hexagonal La2O3 [P-3m1], Sb on La's site, charge +2, on the O site with 4 La at 2.37 to 2.45 Å by r2SCAN (remark: such values missed their lab check, which had only other elements) → ΔEB(La 3d) relative to the perfect crystal (initial state, mean of 3 atoms 2.6 Å from the defect centre) 0.21 eV, La 3d EB(defective) − EB(pristine) in the initial-state picture for an atom 4.2 Å from the defect centre 0.10 eV, ΔEB(La 3d) relative to the perfect crystal (initial state, mean of 2 atoms 4.3 Å from the defect centre) 0.44 eV, La 3d EB(defective) − EB(pristine) in the initial-state picture for an atom 5.4 Å from the defect centre -0.02 eV